When an O atom (bonded to 3 In and 1 Zn; 3.39 Å from the defect) at interstitial H (charge +1; as a hydroxyl; nearest metals In at 2.8 Å, In at 2.8 Å, Ga at 2.8 Å, In at 2.9 Å and Ga at 2.9 Å) in reduced-density amorphous InGaZnO4 (ρ = 4.75 g cm⁻³) is calculated with DFT-r2SCAN (remark: such values missed their lab check; a learned potential made the glass; the sign means little, as η is near 1), the ¹⁷O QCC (C_Q) is 1.66 MHz and the quadrupole asymmetry parameter η is 0.94.

We ran ωB97M-V//r2SCAN+rVV10 with a CCSD(T) cluster correction on the reaction Ge2H6(g) + H* → GeH3* + GeH4(g) (exchange with a surface group; the molecule's Ge atom gives one of its own H atoms to the leaving group, and takes the surface's) at a surface Si atom on H-covered Si(001)-2×1, strained by +3.0% in its plane (2.51 nm² cell) (remark: not checked against measurements) and found that its activation energy from the adsorbed state is 1.84 eV, its saddle-point energy relative to the separated reactants is 1.32 eV, its backward barrier from the adsorbed products is 1.71 eV and its Ea,overall incl. desorption (largest energy increase from any state to a later one) is 1.84 eV.

We ran PBEsol at r2SCAN's lattice on P on Si's site next to interstitial O in 4H-SiC in P63mc (4H polytype, charge +1, C1 symmetry, local vibrational mode: the 2nd highest of 3 found about its light atoms, mostly of atoms other than the defect's O and P, in a phonon gap) (remark: its lab check passed, but had no case like this; the defect has a further local mode, which wasn't calculated) and found that its harmonic vibrational frequency is 704 cm-1.

When the reaction 2 Sb (top layer) → Sb2(g) + a dimer vacancy (desorption of a group V dimer) at the two atoms of one dimer (bare Sb and bare Sb) on clean Ge(001)-(2×1) with its surface layer replaced by Sb (2.56 nm² cell) is calculated with HSE06-D3(BJ)//r2SCAN+rVV10 (remark: not checked against measurements; for the first to leave a perfect terrace; no saddle was found), the forward reaction barrier, Ea,fwd is 5.92 eV.

When the gas-phase reaction Hf(nPr)(NMe2)3 → HfH(NMe2)3 + propene is calculated with transition-state theory on ωB97M(2)//PBE0-D3(BJ) (remark: not checked against measurements), the log10(k∞/s⁻¹) at 200 °C is -2.5, the log10(k∞/s⁻¹) at 300 °C is 0.2 and the log10(k∞/s⁻¹) at 400 °C is 2.2.

When GeH4 adsorbed on dried non-crystalline SiO2 featuring exposed, strained Si sites and free OH groups at an areal density of 1.4 nm⁻² (1.45 nm² cell) is calculated with HSE06-D3(BJ)//r2SCAN+rVV10 (remark: not checked against measurements; one patch of a glass that a learned potential made; the slab has a lower form), the E_ads of the molecule (negative = bound) is -0.41 eV.

When the reaction Co(CO)3(NO) → Co(CO)3* + NO* on bare Cu(111) (0.88 nm² cell) is calculated with r2SCAN+rVV10 (remark: this method missed its lab check on barriers; a structure isn't fully relaxed), the activation barrier from the adsorbed state is 0.35 eV and the ETS − E(separated reactants) is -0.76 eV.

When a Ga atom (bonded to 4 O; 2.80 Å from the defect) at interstitial H (charge -1; as a hydroxyl; nearest metals In at 2.4 Å, In at 2.5 Å, Ga at 2.8 Å, In at 2.9 Å and In at 3.0 Å) in amorphous In-Ga mixed oxide with a molar In-to-Ga ratio of 1:1 is calculated with DFT-r2SCAN (remark: not checked against measurements; a learned potential made the glass; it may ionize in a larger cell; metals trap two of the electrons, and in HSE06 such forms are almost never as stable as charge +1; includes a lasting rearrangement of the glass; without the cell's charged background, about 0.2 eV higher per unit of positive charge; with the core hole its sign may differ), the initial-state Ga 1s binding energy relative to the average for gallium in the defect-free film is 0.12 eV and the Ga 1s binding energy shift in the initial-state approximation, relative to the same atom without the defect is -0.07 eV.

When the reaction MoOF* → MoF* + O* on Mo(321) is calculated with r2SCAN+rVV10//rev-vdW-DF2 (remark: the same calculation in rev-vdW-DF2 missed its lab check), the energy barrier for the surface reaction from the adsorbed initial state is 0.64 eV.

We ran DFT-HSE06 on interstitial N in wurtzite GaN in P63mc (net spin 1 μB at charge +2 and 2 μB at charge +1) (remark: such values missed their lab check) and found that its E(q = +2, Req of q = +1) − E(q = +2, Req of q = +2) is 0.85 eV, its Huang–Rhys factor S for relaxation in charge state +2 from the geometry of charge state +1 is 24, its effective phonon energy at charge +2, +2/+1 configuration coordinate is 32 meV, its E(q = +1, Req of q = +2) − E(q = +1, Req of q = +1) is 1.10 eV, its Huang–Rhys factor S for relaxation in charge state +1 from the geometry of charge state +2 is 27 and its effective phonon energy at charge +1, +2/+1 configuration coordinate is 38 meV.

When Mg_{Ti} in rutile TiO2 in No. 136 (charge -2, atom: O with 2 Ti at 1.87 to 1.88 Å and 1 Mg at 2.04 Å, 2.0 Å from the defect) is calculated with HSE06 ΔSCF on r2SCAN geometries (remark: such values missed their lab check), the change in oxygen 1s binding energy from its perfect-crystal value is -0.26 eV.

We ran r2SCAN molecular dynamics on the recoil ejection of GeCl from the surface of Si0.5Ge0.5(100)-(2×1):Cl surface with one Cl bonded to each dimer atom (kick along the outward normal to the group GeCl as a whole, which has 2 Ge-Ge and 1 Ge-Si bonds to the surface and whose Ge lies 2.05 Å below the highest atom, 1.22 nm² cell at 0 K, one trajectory after a recoil of 7.011 eV) and found that its normal component of the GeCl kinetic energy after 15.48 fs is 6.16 eV, its normal component of the GeCl kinetic energy after 31.81 fs is 4.41 eV, its normal component of the GeCl kinetic energy after 50.45 fs is 2.99 eV, its normal component of the GeCl kinetic energy after 76.58 fs is 2.16 eV, its normal component of the GeCl kinetic energy after 100.43 fs is 1.71 eV and its normal component of the GeCl kinetic energy after 132.23 fs is 1.22 eV.

When interstitial N in β-Si3N4 in P63/m (charge +1, on the N site with 3 Si at 1.73 Å) is calculated with DFT-r2SCAN (remark: such values missed their lab check), the initial-state N 1s core-level shift ΔEB with respect to the perfect crystal for the atom at 0.0 Å from the defect centre is 3.42 eV, the initial-state N 1s core-level shift ΔEB with respect to the perfect crystal for the atom at 1.2 Å from the defect centre is 3.82 eV, the initial-state N 1s core-level shift ΔEB with respect to the perfect crystal for the atom at 2.4 Å from the defect centre is 0.34 eV, the initial-state N 1s core-level shift ΔEB with respect to the perfect crystal for the atom at 2.6 Å from the defect centre is 0.52 eV, the nitrogen 1s initial-state core-level shift (CLS) in binding energy with respect to the pristine crystal, for the one atom with the lower value among 2 inequivalent types 2.7 Å from the center of the defect is 0.53 eV and the mean N 1s BE shift vs. defect-free bulk in the initial-state approximation (2 atoms 2.7 Å from the defect centre, higher-valued of 2 groups at this distance) is 0.78 eV.

We ran transition-state theory on r2SCAN+rVV10 on the reaction Hf(NMe2)4 → Hf(NMe2)3* + NMe2* (Hf(NMe2)4 = tetrakis(dimethylamido)hafnium) at a full inhibitor layer of acetic acid (bound by AcOH → C2H3O2* + H*; 3.2 per nm²), less one molecule per cell, on clean C54-TiSi2(001) (1.57 nm² cell, gas at 10 Pa) (remark: not checked against measurements; no saddle was found; other bonds change too; the product can fall back, so it assumes a further step that takes 1 s; the products lie above the transition state; the slab has a lower form; with estimated vibrations) and found that its common logarithm of the net per-site reaction rate in s⁻¹ at 150 °C, competition from other reactions ignored is -20.9, its common logarithm of the net per-site reaction rate in s⁻¹ at 250 °C, competition from other reactions ignored is -20.4 and its common logarithm of the net per-site reaction rate in s⁻¹ at 350 °C, competition from other reactions ignored is -20.2.

When a freestanding (11-20) thin film (t = 1.75 nm) of hexagonal WC in No. 187 (12 atomic layers, 300 K, current along [0001]) is calculated with DFT-r2SCAN (remark: not checked against measurements; magnetic here, unlike the bulk, perhaps spuriously; functionals differ widely on its moments), the ballistic electrical conductance per unit width with a rigid -0.2 eV shift of the Fermi level is 7.81 G₀/nm, the ballistic electrical conductance per unit width with a rigid -0.1 eV shift of the Fermi level is 7.71 G₀/nm, the ballistic electrical conductance per unit width with a rigid +0.1 eV shift of the Fermi level is 8.65 G₀/nm and the ballistic electrical conductance per unit width with a rigid +0.2 eV shift of the Fermi level is 8.79 G₀/nm.

We ran DFT-r2SCAN on interstitial C in zinc-blende GaP in F-43m (in the lowest form on its migration path) (remark: not checked against measurements) and found that its lowest principal elastic dipole moment at charge 0 (positive sign: defect expands the lattice) is -4.9 eV, its middle principal value of the elastic dipole tensor Pij at q = 0 (positive = expands the crystal) is 5.3 eV and its largest principal value of the elastic dipole tensor in charge state 0 (positive for lattice expansion) is 15.6 eV.

When O2 on clean In0.5Ga0.5As(110) (coverage 0.69 per nm², intact) is calculated with r2SCAN+rVV10 (remark: the alloy is an ordered stand-in; a bond of the surface opens), the deformation energy of the surface is 1.71 eV, the adsorbate preparation energy is 1.82 eV, the adsorbate-slab interaction energy, excluding deformation energies is -4.60 eV, the Ec^nl contribution to E_ads is -0.10 eV, the ΔZPE_ads is 0.05 eV and the highest harmonic wavenumber of the adsorbate is 747 cm-1.

When O adatom on SH/H-terminated Ge(100)-(2×1) (one of each per dimer, all SH on the same side of the row) (coverage 0.78 per nm²) is calculated with r2SCAN+rVV10 (remark: a bond of the surface opens), the net Bader charge of the adsorbate is -1.25 e, the adsorption-induced change in vacuum level, ΔE_vac is 0.08 eV and the absolute value of the Hirshfeld magnetic moment on the adsorbate is 0.00 μB.

We ran LAK on r2SCAN geometries on an H atom (neighbours Zn at 1.74 Å (which has 3 O), Zn at 1.85 Å (4 O), In at 2.13 Å (6 O); nearest O at 2.18 and 2.34 Å) with the most spin in its sphere at interstitial H (charge 0; as H on metal; nearest metals Zn at 1.7 Å, Zn at 1.9 Å, In at 2.1 Å, In at 2.7 Å and Zn at 3.1 Å) in amorphous In-Zn oxide (In:Zn = 1:3) (remark: a learned potential made the glass; the structure isn't a minimum in HSE06; this form is never the stable one in HSE06) and found that its s-projected atomic spin population (PAW sphere) is 0.166 electrons.

When gaseous AlCl2(OPh) (name: dichloro(phenoxo)aluminium) is calculated with ωB97M-V without VV10//ωB97X-D3(BJ) (remark: not checked against measurements), the mean static electronic polarizability ⟨α⟩ is 18.3 Å³.

We ran r2SCAN + T-matrix and Boltzmann transport on Cr_{B} in zinc-blende BP (neutral, 3 unpaired electrons, 1e20 defects/cm³) (remark: this method missed its lab check; leaves out scattering by the defect's spin or reorientation; rough, as its electronic state depends on the k-points) and found that its κL (300 K, defect mass perturbation only) is 215 W m-1 K-1 and its LTC at 300 K with the defect modelled solely by changes in interatomic force constants is 99.1 W m-1 K-1.

We ran DFT-r2SCAN on Mn diffusion by exchange with a vacancy in tetragonal Ti2N in No. 136 (on Ti's site, paired with a vacancy of Ti) and found that its local magnetic moment on Mn in the most stable configuration is 3.02 μB, its relaxation volume Ω_rel of the lowest-energy state is -4.8 Å³ and its nearest manganese-nitrogen separation in the lowest-energy state is 2.02 Å.

We ran r2SCAN-D4//ωB97X-D3(BJ) on the gas-phase dissociative electron attachment e⁻ + HSCH2CH2SH → CH2CH2SH + SH⁻ (parent molecule: 1,2-ethanedithiol) (remark: not checked against measurements) and found that its 0 K thermochemical limit for the reaction is 0.67 eV.

We ran HSE06 ΔSCF on a Zn atom (bonded to 3 O at 1.84 to 2.07 Å and 1 N at 1.92 Å; bonded to the added N; 1.9 Å into the amorphous In3GaZn2O8 from the interface) at N on O's site with added H (charge +3; spin moment 1 μB; 1.8 Å into the amorphous In3GaZn2O8 from the interface) in a stack of all-amorphous HfO2-on-In3GaZn2O8 stack (remark: atoms' shifts narrowly missed their lab check; one small model of the interface; the mean of any spin-split line; includes a wider rearrangement of the stack; atoms move off their sites; a lower structure may be missing) and found that its Zn 2p core-level shift with respect to the mean binding energy in the interior of a-In3GaZn2O8 without the defect is 0.23 eV.

We ran ωB97X-D3(BJ) on gaseous SiEt3Cl⁺ (doublet, cation of: chlorotriethylsilane) and found that its shortest Si–C bond length (central atom to ligand) is 1.843 Å, its longest Si–C distance from the central atom to a ligand is 2.164 Å, its Si–Cl separation is 2.009 Å, its minimum C-Si-C angle is 103 degrees, its ∠(C–Si–C)_max is 120 degrees and its C-Si-Cl bond angle (min.) is 100 degrees.

When a C atom (bonded to 2 N, and to Hf of the surface) of intact adsorbed 1,3-dimethylimidazol-2-ylidene on a-HfO2 (6.7 OH/nm²) (coverage 0.84 per nm²) is calculated with r2SCAN ΔSCF on r2SCAN+rVV10 geometries (remark: not checked against measurements; one small patch, and a learned potential made the glass), the core-level C 1s binding-energy shift (relative to C bonded to 2 N in gaseous IMe) is 0.19 eV, the initial-state part of the C 1s shift (relative to C bonded to 2 N in gaseous IMe) is 1.39 eV and the final-state (screening) part of the C 1s shift (relative to C bonded to 2 N in gaseous IMe) is -1.20 eV.

When the gas-phase bond fission of InOBr yielding InBr + O is calculated with r2SCAN-D4//ωB97X-D3(BJ) (remark: not checked against measurements), the D_0 is 2.42 eV.

When an intralayer Ga interstitial in free-standing monolayer GaSe is calculated with rev-vdW-DF2 (remark: the same atoms are lower as another defect; such values missed their lab check), the transition level ε(+1/0) measured from the VBM is 1.19 eV, the transition level ε(+1/0) measured down from the CBM is 0.67 eV, the defect level ε(+1/0) with respect to the vacuum level is -4.82 eV, the transition level ε(0/-1) measured from the VBM is 1.47 eV, the transition level ε(0/-1) measured down from the CBM is 0.40 eV and the defect level ε(0/-1) with respect to the vacuum level is -4.55 eV.

When gaseous CBr (name: bromomethylidyne radical) is calculated with ωB97M-V//ωB97X-D3(BJ), the energy of the relaxed cation relative to the cation at the neutral geometry is -0.26 eV and the ΔE_relax (anion, neutral geometry → anion geometry) is -0.28 eV.

We ran ωB97M-V//ωB97X-D3(BJ) on the gas-phase ligand exchange TaI5 + SiH2Cl2 → TaClI4 + SiH2ClI and found that its Eckart-barrier tunneling enhancement factor at the highest saddle point at 100 °C is 1, its Eckart-barrier tunneling enhancement factor at the highest saddle point at 200 °C is 1, its Eckart-barrier tunneling enhancement factor at the highest saddle point at 300 °C is 1 and its Eckart-barrier tunneling enhancement factor at the highest saddle point at 400 °C is 1.

We ran RPBE ΔSCF on r2SCAN+rVV10 geometries on a C atom (bonded to 3 H and N; the higher in binding energy of 2 such) of gaseous N,N'-dimethylacetamidine (HMe-amd) (isolated molecule) and found that its EB(C 1s) (E_vac = 0, calibrated to one experimental line) is 291.36 eV and its EB(C 1s) − EB(C 1s of C bonded to 4 H in gas-phase CH4) is 0.52 eV.

When Pb_{Ta} in B-Ta2O5 (in the growth that favours it most, with chemical potentials relative to the elements of -2.27 eV for Pb and -8.07 eV for Ta) is calculated with r2SCAN with HSE06 band edges + a polaron self-interaction correction (remark: not checked against measurements), the E_form at the VBM (q = 0) is 3.95 eV.